DFT results

formula  space group  system  method  remark  result  expt.
rhombohedral SnBaK2I6  R3, rhombohedral  -  rev-vdW-DF2  -  volume 49 Å³/atom  -
monoclinic BiBr3 (bismuth tribromide)  C2/m, monoclinic  +0.5% biaxial strain in the (001) plane  rVV10  -  lowest optical phonon at the zone centre (negative if imaginary) 33.29 cm⁻¹  -
ZrNi6Al  P4/mmm  -  rMS-RPBEl  -  energy of formation -0.5 eV/atom  -
ZnTe  I4/m  -  GGA-PBEsol  doubtful  mean electronic relative permittivity 7.439; long-wavelength refractive index (mean over directions) 2.727  ZnTe (sphalerite, F-43m): electronic permittivity 7.28; ZnTe (zincblende, F-43m): refractive index 2.72 (at 2870 nm)